Computed values

According to r2SCAN+rVV10, (1-ethyl-1,4-cyclohexadiene)(ethylbenzene)ruthenium adsorbed on a full inhibitor layer of acetic acid (bound by AcOH → C2H3O2* + ½ H2; 7.6 per nm²), less one molecule per cell, on clean ruthenium (0001) surface (surface cell area 1.57 nm²) has a shortest H(molecule)–H(inhibitor) distance of 2.20 Å, a height of the precursor's Ru relative to the undisturbed layer's topmost non-H atom of 3.9 Å and a net Bader charge of the adsorbed molecule of 0.01 e.
According to r2SCAN+rVV10, tricarbonyl(trimethylenemethane)ruthenium adsorbed on a full inhibitor layer of ethanol (bound by EtOH → C2H5O* + ½ H2; 6.7 per nm²) on clean (100)-oriented TiN surface (surface cell area 1.78 nm²) (remark: its electronic state is in doubt) has a shortest H(molecule)–H(inhibitor) distance of 2.25 Å, a height of the precursor's Ru relative to the undisturbed layer's topmost non-H atom of 3.6 Å and a net Bader charge of the adsorbed molecule of -0.01 e.
At the r2SCAN+rVV10 level, Mo(C6H6)2 adsorbed on a full inhibitor layer of butanethiol (bound by BuSH → C4H9S* + ½ H2; 5.9 per nm²), less one molecule per cell, on clean molybdenum (110) surface (surface cell area 1.54 nm²) shows a shortest H(molecule)–H(inhibitor) distance of 2.17 Å, a height of the precursor's Mo relative to the undisturbed layer's topmost non-H atom of 3.5 Å and a net Bader charge of the adsorbed molecule of 0.02 e.
According to r2SCAN+rVV10, bis(ethylbenzene)molybdenum adsorbed on a full inhibitor layer of acetic acid (bound by AcOH → C2H3O2* + ½ H2; 7.4 per nm²) on clean tungsten (110) surface (surface cell area 1.48 nm²) has a shortest H(molecule)–H(inhibitor) distance of 2.27 Å, a height of the precursor's Mo relative to the undisturbed layer's topmost non-H atom of 4.2 Å and a net Bader charge of the adsorbed molecule of 0.02 e.